Relaxed structures from a DFT study of N on O's site next to interstitial H in Ga2O3 (C2/m)

They can include metastable forms and reference structures, such as a clean host or a free molecule. Learned potentials proposed many of the starting structures, and made any amorphous part.

A periodic cell (Ga68HNO101), relaxed in HSE06:
171
Lattice="-3.3507 -4.5598 -11.2842 -1.3888 -12.1593 5.641 -10.8679 6.0797 -5.6454" pbc="T T T"
Ga -13.521 1.519 -15.264
O -13.066 -4.559 -13.495
O -13.069 -1.52 -13.49
O -13.064 1.517 -13.49
Ga -10.177 -3.046 -12.948
Ga -10.179 -0.014 -12.95
O -9.187 -4.564 -12.659
O -9.188 -1.53 -12.658
Ga -13.409 -6.078 -12.339
Ga -13.411 -3.04 -12.335
Ga -13.409 0 -12.331
O -11.518 -6.081 -11.656
O -11.52 -3.041 -11.653
O -5.387 -4.562 -11.648
O -11.519 -0.005 -11.65
O -13.572 -7.599 -10.93
O -7.439 -6.08 -10.927
O -13.575 -4.556 -10.933
O -7.44 -3.043 -10.921
O -13.574 -1.519 -10.926
Ga -11.683 -7.598 -10.252
Ga -11.684 -4.551 -10.252
Ga -11.68 -10.646 -10.245
Ga -5.551 -6.079 -10.239
Ga -5.55 -3.039 -10.239
Ga -11.684 -1.515 -10.243
Ga -11.679 1.524 -10.247
O -9.775 -7.599 -9.866
O -3.639 -6.08 -9.915
O -9.772 -4.557 -9.92
O -9.772 -1.521 -9.914
O -9.766 1.52 -9.908
Ga -8.776 -9.126 -9.63
Ga -8.777 -6.071 -9.631
Ga -8.782 -3.039 -9.623
Ga -8.782 -0.005 -9.623
O -12.025 -12.165 -9.084
O -12.036 -9.127 -9.102
O -5.892 -7.599 -9.084
O -12.037 -6.07 -9.106
O -5.886 -4.558 -9.083
O -12.029 -3.033 -9.089
O -5.889 -1.521 -9.08
O -12.022 0.007 -9.085
O -12.018 3.042 -9.078
O -8.285 -9.145 -7.865
O -8.286 -6.054 -7.866
O -8.321 -12.165 -7.846
O -8.322 -3.036 -7.85
O -8.323 0.002 -7.848
Ga -5.443 -10.641 -7.308
Ga -11.57 -9.136 -7.336
Ga -5.436 -7.599 -7.309
Ga -11.57 -6.062 -7.339
Ga -5.44 -4.558 -7.306
Ga -11.569 -3.025 -7.314
Ga -5.434 -1.52 -7.305
Ga -11.566 0.008 -7.311
Ga -11.562 3.042 -7.303
O -4.451 -12.159 -7.02
O -10.579 -10.659 -7.029
O -4.454 -9.121 -7.018
O -4.452 -6.079 -7.017
O -10.58 -4.539 -7.033
O -4.447 -3.04 -7.014
O -10.577 -1.51 -7.021
O -10.574 1.524 -7.017
O -10.573 4.561 -7.02
N -10.585 -7.599 -6.887
Ga -8.633 -7.599 -6.756
Ga -8.665 -13.682 -6.689
Ga -8.67 -10.644 -6.685
Ga -8.671 -4.556 -6.688
Ga -2.536 -3.043 -6.687
Ga -8.665 -1.519 -6.693
Ga -8.664 1.515 -6.68
O -6.775 -13.684 -6.006
O -6.775 -10.649 -6.003
O -12.912 -9.132 -6.003
O -6.788 -7.599 -6.018
O -12.912 -6.066 -6.005
O -6.775 -4.55 -6.005
O -6.776 -1.516 -6.007
O -6.775 1.518 -6.001
H -10.786 -7.598 -5.882
O -8.829 -12.169 -5.28
O -8.818 -9.151 -5.265
O -8.819 -6.048 -5.266
O -2.706 -4.564 -5.279
O -8.831 -3.031 -5.283
O -2.705 -1.52 -5.275
O -8.829 0.002 -5.281
O -8.829 3.039 -5.276
Ga -6.939 -12.161 -4.597
Ga -6.947 -9.125 -4.596
Ga -13.096 -7.599 -4.587
Ga -6.948 -6.075 -4.598
Ga -6.942 -3.039 -4.602
Ga -6.94 -0.001 -4.597
Ga -6.939 3.036 -4.594
O -5.026 -15.199 -4.271
O -5.027 -12.161 -4.27
O -5.035 -9.119 -4.274
O -5.036 -6.082 -4.274
O -11.154 -4.56 -4.27
O -5.032 -3.04 -4.268
O -11.159 -1.518 -4.278
O -5.03 0.002 -4.268
O -11.158 1.521 -4.276
O -11.138 -7.6 -4.248
Ga -4.039 -13.679 -3.978
Ga -4.044 -10.638 -3.984
Ga -10.142 -9.142 -3.955
Ga -4.047 -7.6 -3.982
Ga -10.142 -6.057 -3.956
Ga -4.047 -4.562 -3.984
Ga -10.171 -3.035 -3.986
Ga -4.049 -1.52 -3.979
Ga -10.173 0.001 -3.985
Ga -10.171 3.04 -3.98
O -7.278 -10.646 -3.433
O -7.286 -7.6 -3.441
O -7.279 -4.553 -3.436
O -7.28 -1.52 -3.441
O -7.284 1.517 -3.438
O -3.583 -13.68 -2.203
O -3.587 -10.636 -2.208
O -9.702 -9.12 -2.187
O -3.589 -7.599 -2.208
O -9.702 -6.077 -2.189
O -3.59 -4.56 -2.209
O -9.716 -3.039 -2.21
O -3.585 -1.521 -2.207
O -3.582 1.517 -2.205
Ga -6.823 -10.641 -1.659
Ga -6.827 -7.599 -1.666
Ga -6.823 -4.558 -1.664
Ga -6.825 -1.522 -1.667
O -5.834 -12.161 -1.37
O -5.839 -9.118 -1.373
O -5.839 -6.08 -1.375
O -11.964 -4.559 -1.378
O -5.839 -3.039 -1.356
Ga -3.927 -6.08 -1.05
Ga -3.924 -3.04 -1.051
Ga -3.923 -12.156 -1.048
Ga -3.928 -9.118 -1.047
Ga -10.055 -7.599 -1.032
Ga -10.055 -4.553 -1.042
Ga -3.925 -0.001 -1.048
O -2.039 -9.114 -0.366
O -8.164 -7.599 -0.361
O -2.04 -6.076 -0.368
O -8.163 -4.554 -0.366
O -2.038 -3.039 -0.365
O -4.092 -10.634 0.362
O -4.091 -7.597 0.361
O -10.22 -6.083 0.361
O -4.09 -4.558 0.356
Ga -2.199 -10.641 1.038
Ga -2.203 -7.601 1.043
Ga -2.202 -4.561 1.044
O -6.418 -9.119 1.374
O -6.419 -6.081 1.368
Ga -5.429 -10.638 1.662
Ga -5.429 -7.6 1.664
O -2.539 -12.16 2.207
O -2.54 -9.123 2.2
O -2.539 -6.081 2.199
Ga -2.084 -12.158 3.983
Ga -2.087 -9.12 3.976

A periodic cell (Ga68HNO101, charge +2), relaxed in HSE06:
171
Lattice="-3.3507 -4.5598 -11.2842 -1.3888 -12.1593 5.641 -10.8679 6.0797 -5.6454" pbc="T T T"
Ga -13.43 1.59 -15.314
O -13.074 -4.55 -13.506
O -13.126 -1.481 -13.548
O -13.117 1.488 -13.538
Ga -10.182 -3.032 -12.949
Ga -10.169 0.004 -12.945
O -9.192 -4.571 -12.689
O -9.185 -1.519 -12.65
Ga -13.411 -6.071 -12.338
Ga -7.352 -4.459 -12.257
Ga -13.417 -3.037 -12.349
Ga -13.406 0 -12.322
O -5.464 -4.567 -11.672
O -11.537 -3.021 -11.674
O -11.53 0.011 -11.664
O -11.526 -6.069 -11.648
O -7.512 -6.074 -10.976
O -13.575 -1.513 -10.952
O -13.56 -7.592 -10.922
O -13.576 -4.555 -10.931
O -7.458 -3.033 -10.885
Ga -5.676 -6.077 -10.319
Ga -11.692 -1.511 -10.25
Ga -11.632 -10.629 -10.221
Ga -11.691 -7.596 -10.232
Ga -11.707 -4.552 -10.239
Ga -5.553 -3.021 -10.233
Ga -11.681 1.534 -10.218
O -9.778 -7.604 -9.931
O -9.792 -4.539 -9.939
O -9.789 -1.503 -9.917
O -9.777 1.527 -9.905
Ga -8.795 -9.116 -9.599
Ga -8.844 -6.068 -9.623
Ga -8.821 -3.02 -9.604
Ga -8.786 0.005 -9.627
O -12.003 -12.16 -9.082
O -12.004 -9.116 -9.064
O -5.776 -7.553 -9.121
O -12.018 -6.076 -9.073
O -5.777 -4.601 -9.117
O -12.034 -3.029 -9.09
O -5.892 -1.523 -9.083
O -12.041 0.014 -9.087
O -11.993 3.092 -8.993
O -8.32 -6.077 -7.871
O -8.315 -3.046 -7.85
O -8.314 -0.012 -7.857
O -8.306 -12.144 -7.845
O -8.308 -9.105 -7.841
Ga -5.442 -13.664 -7.297
Ga -5.442 -10.635 -7.298
Ga -11.553 -9.117 -7.289
Ga -5.428 -7.587 -7.306
Ga -11.568 -6.081 -7.296
Ga -5.434 -4.557 -7.303
Ga -11.577 -3.046 -7.312
Ga -5.453 -1.519 -7.312
Ga -11.569 -0.017 -7.315
Ga -11.515 3.012 -7.217
O -4.451 -12.151 -7.012
O -10.568 -10.637 -7.008
O -4.453 -9.112 -7.031
O -10.576 -7.595 -6.989
O -4.434 -6.07 -7.05
O -10.581 -4.561 -7.021
O -4.452 -3.034 -7.015
O -10.58 -1.531 -7.027
O -10.559 1.484 -7.001
Ga -8.666 -13.643 -6.69
Ga -8.658 -10.627 -6.683
Ga -8.66 -7.591 -6.686
Ga -8.672 -4.565 -6.696
Ga -2.539 -3.047 -6.703
Ga -8.671 -1.527 -6.695
Ga -8.633 1.499 -6.702
N -10.63 4.56 -6.41
O -6.786 -13.69 -6
O -6.777 -10.637 -5.997
O -12.91 -9.127 -5.989
O -6.772 -7.592 -6.017
O -12.9 -6.101 -5.971
O -6.784 -4.569 -6.021
O -6.779 -1.53 -6.003
O -6.757 1.504 -6.014
O -8.829 -12.155 -5.279
O -8.823 -9.116 -5.275
O -8.83 -6.084 -5.286
O -2.696 -4.535 -5.278
O -8.845 -3.051 -5.287
O -2.692 -1.532 -5.283
O -8.833 -0.013 -5.287
O -8.741 2.986 -5.269
O -10.957 4.56 -4.936
Ga -6.946 -12.149 -4.59
Ga -6.936 -9.123 -4.591
Ga -13.042 -7.605 -4.601
Ga -6.936 -6.09 -4.605
Ga -6.982 -3.056 -4.604
Ga -6.971 0.003 -4.601
Ga -6.89 3.031 -4.585
O -5.019 -15.201 -4.298
O -5.035 -12.158 -4.263
O -5.027 -9.124 -4.273
O -5.022 -6.089 -4.288
O -11.169 -4.576 -4.257
O -5.066 -3.073 -4.279
O -11.17 -1.532 -4.279
O -5.059 0.02 -4.268
O -11.149 1.52 -4.315
O -11.159 -7.604 -4.212
Ga -4.15 -1.528 -4.169
Ga -4.038 -13.665 -3.986
Ga -4.041 -10.641 -3.978
Ga -10.158 -9.124 -3.982
Ga -4.037 -7.609 -3.989
Ga -10.159 -6.083 -3.983
Ga -4.045 -4.574 -3.982
Ga -10.184 -3.05 -3.985
Ga -10.18 -0.021 -3.995
Ga -10.079 2.966 -4.036
O -7.283 -10.639 -3.427
O -7.278 -7.603 -3.436
O -7.295 -4.577 -3.444
O -7.29 -1.526 -3.449
O -7.282 1.521 -3.435
H -2.599 -1.493 -2.455
O -3.557 -1.518 -2.327
O -3.571 -13.696 -2.211
O -3.57 -10.657 -2.201
O -9.775 -9.104 -2.191
O -3.568 -7.616 -2.217
O -9.776 -6.096 -2.189
O -3.602 -4.569 -2.203
O -9.704 -3.029 -2.215
O -3.605 1.527 -2.187
Ga -6.799 -10.652 -1.659
Ga -6.791 -7.61 -1.669
Ga -6.815 -4.567 -1.677
Ga -6.864 -1.521 -1.673
O -5.824 -12.18 -1.359
O -5.811 -9.132 -1.367
O -5.819 -6.08 -1.376
O -5.829 -3.024 -1.418
O -11.947 -4.525 -1.347
Ga -3.911 -12.169 -1.054
Ga -3.913 -6.116 -1.059
Ga -10.02 -4.537 -1.054
Ga -3.905 -9.135 -1.049
Ga -9.985 -7.601 -1.005
Ga -3.989 -3.137 -0.986
O -2.039 -9.134 -0.356
O -8.131 -7.603 -0.365
O -2.042 -6.07 -0.367
O -8.139 -4.544 -0.373
O -2.112 -3.026 -0.396
O -4.071 -10.679 0.391
O -4.076 -7.605 0.357
O -10.127 -6.024 0.379
O -4.095 -4.558 0.392
Ga -2.205 -7.616 1.049
Ga -2.205 -10.661 1.08
Ga -2.199 -4.58 1.052
O -6.389 -9.12 1.376
O -6.395 -6.084 1.375
Ga -5.42 -10.643 1.673
Ga -5.404 -7.599 1.665
O -2.553 -9.135 2.216
O -2.536 -6.08 2.205
O -2.518 -12.226 2.306
Ga -2.035 -12.131 4.078

A periodic cell (Ga68HNO101, charge +3, net moment 1 μB), relaxed in HSE06:
171
Lattice="-3.3507 -4.5598 -11.2842 -1.3888 -12.1593 5.641 -10.8679 6.0797 -5.6454" pbc="T T T"
Ga -13.537 1.503 -15.269
O -13.066 -4.567 -13.501
O -13.057 -1.529 -13.505
O -13.079 1.506 -13.503
Ga -10.164 -3.032 -12.934
Ga -10.13 0.016 -12.946
O -9.193 -4.574 -12.645
O -9.162 -1.515 -12.635
Ga -13.424 -6.079 -12.339
Ga -13.374 -3.053 -12.35
Ga -13.358 -0.011 -12.349
O -5.388 -4.519 -11.704
O -11.519 -3.03 -11.654
O -11.482 0.013 -11.667
O -11.537 -6.081 -11.648
O -13.599 -7.611 -10.924
O -7.411 -6.124 -10.92
O -13.58 -4.565 -10.934
O -7.437 -3.077 -10.912
O -13.568 -1.51 -10.95
Ga -5.491 -5.943 -10.463
Ga -11.676 -1.526 -10.254
Ga -11.667 1.518 -10.256
Ga -11.686 -10.631 -10.229
Ga -11.742 -7.597 -10.245
Ga -11.725 -4.549 -10.24
Ga -5.585 -3.026 -10.221
O -9.818 -7.589 -9.96
O -9.737 -10.603 -9.853
O -3.707 -6.107 -9.866
O -9.813 -4.512 -9.947
O -9.775 -1.52 -9.905
O -9.748 1.517 -9.939
Ga -8.774 -9.079 -9.788
Ga -8.893 -6.048 -9.807
Ga -8.785 -3.026 -9.605
Ga -8.814 -0.011 -9.562
O -11.995 -12.139 -9.066
O -12.022 -9.115 -9.073
O -12.019 -6.078 -9.082
O -5.949 -4.668 -9.057
O -12.049 -3.031 -9.086
O -12.009 0 -9.108
O -11.995 3.036 -9.082
O -5.907 -1.55 -9.042
O -6.561 -8.098 -8.524
H -7.321 -5.546 -8.273
N -7.799 -8.484 -8.2
O -8.217 -5.853 -8.02
O -8.314 -12.149 -7.805
O -8.312 -2.998 -7.836
O -8.324 0.026 -7.814
Ga -5.455 -13.684 -7.304
Ga -5.457 -10.662 -7.347
Ga -11.528 -9.098 -7.316
Ga -11.544 -6.082 -7.319
Ga -5.384 -4.562 -7.277
Ga -11.569 -3.043 -7.32
Ga -5.439 -1.527 -7.267
Ga -11.539 -0.017 -7.346
Ga -11.558 3.033 -7.304
O -10.487 -10.603 -7.051
O -10.456 -7.589 -7.118
O -4.444 -6.124 -7.065
O -4.471 -12.164 -7.024
O -4.426 -9.164 -7.026
Ga -5.384 -7.652 -7.009
O -10.552 -4.56 -7.048
O -4.435 -3.044 -7.016
O -10.568 -1.531 -7.02
O -10.593 1.515 -6.982
O -10.6 4.56 -6.984
Ga -8.651 -13.726 -6.7
Ga -2.513 -3.043 -6.703
Ga -8.665 -1.483 -6.667
Ga -8.668 1.539 -6.656
Ga -8.693 -4.438 -6.612
Ga -8.696 -10.813 -6.474
Ga -8.641 -7.585 -6.542
O -6.817 -10.569 -6.057
O -6.792 -13.678 -5.987
O -12.865 -9.117 -6.026
O -12.881 -6.102 -6.033
O -6.773 -4.567 -6.019
O -6.782 -1.51 -5.981
O -6.779 1.534 -5.984
O -6.785 -7.553 -5.854
O -8.836 -9.139 -5.328
O -8.837 -6.055 -5.328
O -2.68 -4.561 -5.307
O -8.829 -3.018 -5.255
O -2.683 -1.533 -5.295
O -8.847 0.025 -5.259
O -8.844 3.047 -5.266
O -8.823 -12.209 -5.194
Ga -13.059 -7.609 -4.622
Ga -6.922 -3.012 -4.584
Ga -6.941 0.019 -4.575
Ga -6.929 3.054 -4.575
Ga -6.929 -12.201 -4.531
Ga -6.93 -9.118 -4.517
Ga -6.923 -6.053 -4.526
O -5.078 -15.231 -4.26
O -5.043 -12.166 -4.283
O -5.024 -9.109 -4.294
O -11.129 -7.598 -4.328
O -5.006 -6.079 -4.276
O -11.151 -4.553 -4.293
O -5.017 -3.039 -4.27
O -11.178 -1.518 -4.277
O -5.022 0.001 -4.261
O -11.242 1.534 -4.211
Ga -4.075 -13.704 -3.986
Ga -4.048 -10.645 -3.989
Ga -10.184 -9.118 -3.964
Ga -4.009 -7.603 -3.977
Ga -10.178 -6.068 -3.983
Ga -4.013 -4.553 -4.006
Ga -10.185 -3.027 -3.962
Ga -4.024 -1.516 -3.999
Ga -10.198 0.003 -3.978
Ga -10.181 3.028 -3.982
O -7.285 -10.649 -3.434
O -7.327 -7.592 -3.394
O -7.295 -4.541 -3.437
O -7.289 -1.509 -3.437
O -7.264 1.537 -3.422
O -3.589 -13.693 -2.223
O -3.592 -10.65 -2.22
O -9.728 -9.111 -2.197
O -3.579 -7.624 -2.211
O -9.735 -6.08 -2.21
O -3.546 -4.562 -2.235
O -9.715 -3.039 -2.198
O -3.557 -1.532 -2.211
O -3.577 1.514 -2.229
Ga -6.848 -4.554 -1.659
Ga -6.86 -1.52 -1.669
Ga -6.832 -10.647 -1.641
Ga -6.833 -7.601 -1.626
O -5.84 -12.166 -1.378
O -5.844 -9.125 -1.383
O -5.845 -6.069 -1.369
O -11.97 -4.551 -1.371
O -5.847 -3.036 -1.371
Ga -3.919 -12.171 -1.069
Ga -3.936 -9.144 -1.053
Ga -3.933 -6.109 -1.109
Ga -3.937 -3.056 -1.103
Ga -3.947 0.008 -1.114
Ga -10.057 -7.591 -1.035
Ga -10.065 -4.559 -1.049
O -2.037 -9.141 -0.37
O -2.032 -6.124 -0.421
O -8.181 -4.574 -0.356
O -8.172 -7.587 -0.335
O -2.021 -3.041 -0.26
O -4.083 -10.657 0.34
O -4.094 -7.605 0.35
O -4.05 -4.564 0.269
O -10.239 -6.09 0.367
Ga -2.19 -4.727 0.901
Ga -2.198 -10.656 1.023
Ga -2.215 -7.669 1.031
O -6.399 -9.094 1.384
Ga -5.427 -10.629 1.63
Ga -5.4 -7.583 1.686
O -2.526 -12.174 2.173
O -2.565 -9.154 2.205
O -2.577 -6.126 2.161
Ga -2.051 -12.146 3.926

A periodic cell (Ga68HNO101, charge +2), relaxed in HSE06:
171
Lattice="-3.3507 -4.5598 -11.2842 -1.3888 -12.1593 5.641 -10.8679 6.0797 -5.6454" pbc="T T T"
Ga -13.536 1.507 -15.269
O -13.057 -4.568 -13.511
O -13.047 -1.529 -13.51
O -13.1 1.503 -13.497
Ga -10.156 -3.009 -12.941
Ga -10.1 0.055 -12.939
O -9.194 -4.557 -12.648
O -9.156 -1.493 -12.647
Ga -13.361 -3.05 -12.351
Ga -13.407 -6.082 -12.344
Ga -13.371 -0.021 -12.348
O -11.531 -6.073 -11.655
O -5.387 -4.509 -11.707
O -11.507 -3.022 -11.656
O -11.474 0.028 -11.669
O -13.591 -7.611 -10.924
O -7.417 -6.108 -10.916
O -13.568 -4.56 -10.93
O -7.434 -3.063 -10.915
O -13.551 -1.498 -10.945
Ga -5.495 -5.932 -10.461
Ga -11.659 -1.509 -10.253
Ga -11.665 1.517 -10.25
Ga -11.686 -10.63 -10.23
Ga -11.738 -7.596 -10.244
Ga -11.716 -4.544 -10.242
Ga -5.581 -3.002 -10.234
O -9.826 -7.588 -9.969
O -3.706 -6.1 -9.872
O -9.804 -4.515 -9.94
O -9.752 -1.504 -9.918
O -9.751 1.52 -9.939
Ga -8.891 -6.061 -9.798
Ga -8.791 -9.08 -9.676
Ga -8.78 -3.022 -9.613
Ga -8.757 0.01 -9.627
O -11.999 -12.131 -9.058
O -12.031 -9.111 -9.073
O -12.024 -6.07 -9.086
O -5.944 -4.658 -9.063
O -12.03 -3.021 -9.092
O -5.91 -1.519 -9.067
O -12.014 0.005 -9.097
O -12.009 3.032 -9.071
O -6.589 -8.296 -8.462
H -7.309 -5.628 -8.248
N -7.931 -8.816 -8.006
O -8.215 -5.906 -8.008
O -8.278 -12.138 -7.859
O -8.319 -3.008 -7.839
O -8.327 0.029 -7.846
Ga -5.414 -10.666 -7.33
Ga -11.531 -9.09 -7.312
Ga -11.557 -6.072 -7.319
Ga -5.375 -4.583 -7.284
Ga -11.559 -3.035 -7.325
Ga -5.443 -1.525 -7.292
Ga -11.559 -0.006 -7.326
Ga -11.581 3.029 -7.285
O -10.453 -10.568 -7.072
Ga -5.437 -7.705 -7.07
O -10.494 -7.572 -7.091
O -4.469 -6.167 -7.085
O -10.55 -4.557 -7.055
O -4.44 -12.184 -7.02
O -4.393 -9.174 -6.988
O -4.444 -3.047 -7.024
O -10.572 -1.519 -7.023
O -10.601 1.52 -6.972
O -10.609 4.554 -6.979
Ga -8.644 -13.657 -6.704
Ga -8.546 -10.637 -6.685
Ga -2.523 -3.044 -6.695
Ga -8.665 -1.476 -6.69
Ga -8.672 1.535 -6.676
Ga -8.635 -7.61 -6.601
Ga -8.689 -4.451 -6.608
O -6.777 -13.679 -6.004
O -6.727 -10.622 -5.994
O -12.875 -9.119 -6.022
O -12.89 -6.095 -6.029
O -6.768 -4.565 -6.026
O -6.784 -1.505 -5.997
O -6.785 1.532 -5.989
O -6.778 -7.547 -5.845
O -8.798 -12.144 -5.284
O -8.809 -9.121 -5.298
O -8.834 -6.058 -5.343
O -2.689 -4.561 -5.302
O -8.821 -3.02 -5.263
O -2.687 -1.533 -5.288
O -8.853 0.03 -5.271
O -8.852 3.045 -5.264
Ga -6.93 -12.152 -4.582
Ga -13.06 -7.618 -4.614
Ga -6.918 -3.011 -4.593
Ga -6.943 0.026 -4.586
Ga -6.942 3.061 -4.572
Ga -6.936 -9.1 -4.503
Ga -6.918 -6.056 -4.539
O -5.073 -15.223 -4.261
O -5.035 -12.162 -4.269
O -5.021 -9.097 -4.267
O -11.136 -7.606 -4.315
O -4.999 -6.064 -4.27
O -11.142 -4.562 -4.299
O -5.014 -3.03 -4.27
O -11.158 -1.531 -4.29
O -5.022 0.01 -4.258
O -11.27 1.536 -4.192
Ga -4.068 -13.695 -3.985
Ga -4.046 -10.637 -3.992
Ga -10.166 -9.125 -3.981
Ga -4.005 -7.588 -3.981
Ga -10.167 -6.082 -3.998
Ga -4.01 -4.543 -3.985
Ga -10.172 -3.038 -3.966
Ga -4.025 -1.506 -3.987
Ga -10.21 0.007 -3.987
Ga -10.195 3.025 -3.982
O -7.289 -10.636 -3.42
O -7.325 -7.574 -3.381
O -7.285 -4.538 -3.44
O -7.283 -1.502 -3.447
O -7.267 1.541 -3.426
O -3.592 -13.693 -2.216
O -3.588 -10.647 -2.219
O -9.736 -9.113 -2.201
O -3.569 -7.609 -2.212
O -9.74 -6.088 -2.216
O -3.55 -4.547 -2.21
O -9.699 -3.046 -2.204
O -3.565 -1.519 -2.199
O -3.585 1.545 -2.225
Ga -6.839 -4.55 -1.656
Ga -6.853 -1.508 -1.677
Ga -6.83 -10.645 -1.639
Ga -6.831 -7.595 -1.619
O -5.842 -12.167 -1.371
O -5.842 -9.12 -1.377
O -5.839 -6.067 -1.377
O -11.96 -4.558 -1.375
O -5.847 -3.025 -1.378
Ga -3.925 -12.167 -1.066
Ga -3.932 -9.135 -1.062
Ga -3.93 -6.099 -1.084
Ga -10.057 -4.564 -1.055
Ga -3.943 -3.047 -1.065
Ga -3.947 0.038 -1.113
Ga -10.063 -7.598 -1.041
O -2.03 -9.143 -0.379
O -2.043 -6.102 -0.388
O -8.183 -4.574 -0.365
O -8.182 -7.594 -0.339
O -2.041 -3.032 -0.238
O -4.084 -10.653 0.341
O -4.09 -7.613 0.338
O -4.088 -4.564 0.317
O -10.24 -6.091 0.366
Ga -2.193 -10.666 1.018
Ga -2.199 -7.684 1.023
Ga -2.268 -4.724 1.018
O -6.411 -9.092 1.372
O -6.408 -6.05 1.384
Ga -5.428 -10.617 1.634
Ga -5.411 -7.575 1.652
O -2.529 -12.179 2.175
O -2.543 -9.173 2.196
O -2.538 -6.206 2.186
Ga -2.048 -12.149 3.926
Ga -2.091 -9.129 3.97

A periodic cell (Ga68HNO101, charge +3, net moment 1 μB), relaxed in HSE06:
171
Lattice="-3.3507 -4.5598 -11.2842 -1.3888 -12.1593 5.641 -10.8679 6.0797 -5.6454" pbc="T T T"
Ga -13.432 1.575 -15.319
O -13.131 -4.57 -13.496
O -13.133 -1.484 -13.549
O -13.121 1.491 -13.541
Ga -10.184 -3.037 -12.954
Ga -10.189 0.005 -12.949
O -9.176 -4.564 -12.696
O -9.201 -1.517 -12.654
Ga -13.417 -3.03 -12.351
Ga -13.329 -6.071 -12.311
Ga -7.339 -4.458 -12.259
Ga -13.411 0.002 -12.322
O -11.487 -6.068 -11.651
O -5.456 -4.56 -11.672
O -11.539 -3.029 -11.679
O -11.542 0.01 -11.663
O -7.502 -6.073 -10.977
O -13.581 -1.518 -10.951
O -13.528 -7.586 -10.93
O -13.546 -4.558 -10.935
O -7.455 -3.027 -10.883
Ga -5.669 -6.079 -10.317
Ga -11.636 -10.631 -10.222
Ga -11.659 -7.603 -10.228
Ga -11.678 -4.546 -10.232
Ga -5.552 -3.028 -10.233
Ga -11.704 -1.511 -10.249
Ga -11.7 1.537 -10.216
O -9.76 -7.605 -9.93
O -9.776 -4.54 -9.938
O -9.805 -1.511 -9.915
O -9.799 1.536 -9.908
Ga -8.787 -9.121 -9.598
Ga -8.826 -6.068 -9.621
Ga -8.817 -3.017 -9.603
Ga -8.829 0.008 -9.622
O -12.016 -12.16 -9.086
O -12.011 -9.111 -9.068
O -5.772 -7.554 -9.117
O -12.007 -6.077 -9.08
O -5.77 -4.599 -9.117
O -12.042 -3.034 -9.087
O -5.836 -1.504 -9.095
O -12.049 0.012 -9.084
O -12.005 3.1 -8.995
O -8.311 -6.076 -7.868
O -8.305 -3.04 -7.851
O -8.316 -0.012 -7.864
O -8.318 -12.142 -7.841
O -8.303 -9.107 -7.838
Ga -5.491 -13.706 -7.283
Ga -5.493 -10.591 -7.279
Ga -11.563 -9.111 -7.291
Ga -5.431 -7.576 -7.302
Ga -11.56 -6.079 -7.3
Ga -5.437 -4.554 -7.299
Ga -11.575 -3.046 -7.311
Ga -5.451 -1.515 -7.307
Ga -11.574 -0.018 -7.313
Ga -11.515 3.009 -7.221
O -10.588 -10.635 -7.011
O -4.463 -9.109 -7.016
O -10.574 -7.596 -6.992
O -4.435 -6.064 -7.044
O -10.575 -4.559 -7.024
O -4.454 -3.031 -7.018
O -10.585 -1.531 -7.011
O -10.561 1.481 -7.003
O -4.517 -12.151 -6.776
Ga -8.697 -13.648 -6.7
Ga -8.693 -10.62 -6.69
Ga -8.661 -7.588 -6.686
Ga -8.668 -4.562 -6.698
Ga -2.547 -3.046 -6.708
Ga -8.671 -1.525 -6.695
Ga -8.636 1.499 -6.705
N -10.626 4.556 -6.414
O -6.817 -13.684 -5.998
O -6.812 -10.639 -5.992
O -12.925 -9.116 -6
O -6.774 -7.596 -6.012
O -12.902 -6.096 -5.983
O -6.785 -4.565 -6.017
O -6.778 -1.524 -6.006
O -6.758 1.5 -6.019
O -8.871 -12.155 -5.279
O -8.83 -9.12 -5.27
O -8.829 -6.085 -5.287
O -2.702 -4.531 -5.278
O -8.844 -3.046 -5.286
O -2.697 -1.524 -5.296
O -8.836 -0.017 -5.287
O -8.741 2.981 -5.274
O -10.955 4.556 -4.94
Ga -7.029 -12.148 -4.62
Ga -6.944 -9.113 -4.588
Ga -13.045 -7.602 -4.607
Ga -6.942 -6.085 -4.6
Ga -6.981 -3.055 -4.602
Ga -6.971 0.002 -4.603
Ga -6.896 3.03 -4.585
O -4.971 -12.156 -4.506
O -5.011 -15.202 -4.312
O -5.023 -9.12 -4.283
O -5.029 -6.082 -4.283
O -11.169 -4.575 -4.26
O -5.067 -3.07 -4.276
O -5.056 0.021 -4.287
O -11.148 1.517 -4.313
O -11.167 -7.601 -4.215
O -11.185 -1.535 -4.236
Ga -4.148 -1.528 -4.168
Ga -3.991 -13.705 -4.008
Ga -3.994 -10.595 -3.994
Ga -10.171 -9.122 -3.984
Ga -4.042 -7.596 -3.986
Ga -10.16 -6.084 -3.988
Ga -4.047 -4.57 -3.976
Ga -10.184 -3.052 -3.993
Ga -10.183 -0.025 -4.003
Ga -10.076 2.962 -4.039
O -7.229 -10.656 -3.438
O -7.278 -7.604 -3.433
O -7.305 -4.572 -3.439
O -7.29 -1.525 -3.445
O -7.293 1.514 -3.437
H -2.592 -1.512 -2.463
O -3.55 -1.518 -2.33
O -3.595 -13.678 -2.235
O -3.594 -10.669 -2.221
O -9.771 -9.107 -2.197
O -3.569 -7.62 -2.214
O -9.781 -6.095 -2.193
O -3.591 -4.574 -2.2
O -9.756 -3.012 -2.206
O -3.598 1.532 -2.192
Ga -6.799 -10.649 -1.653
Ga -6.793 -7.606 -1.664
Ga -6.806 -4.568 -1.677
Ga -6.825 -1.522 -1.68
O -5.81 -12.176 -1.406
O -5.813 -9.13 -1.367
O -5.815 -6.081 -1.372
O -5.812 -3.032 -1.417
O -11.953 -4.525 -1.339
Ga -3.913 -6.117 -1.056
Ga -10.014 -4.545 -1.058
Ga -3.91 -12.168 -1.045
Ga -3.913 -9.133 -1.047
Ga -9.983 -7.604 -1.011
Ga -3.976 -3.142 -0.983
O -2.044 -9.14 -0.355
O -8.134 -7.601 -0.365
O -2.04 -6.078 -0.353
O -8.135 -4.538 -0.38
O -2.105 -3.028 -0.392
O -4.069 -10.671 0.387
O -4.077 -7.608 0.366
O -10.128 -6.018 0.374
O -4.082 -4.567 0.401
Ga -2.207 -7.615 1.035
Ga -2.199 -10.661 1.076
Ga -2.193 -4.58 1.057
O -6.396 -9.122 1.377
O -6.4 -6.082 1.377
Ga -5.423 -10.642 1.67
Ga -5.414 -7.6 1.667
O -2.533 -9.119 2.23
O -2.513 -6.096 2.228
O -2.517 -12.217 2.299
Ga -2.03 -12.142 4.071
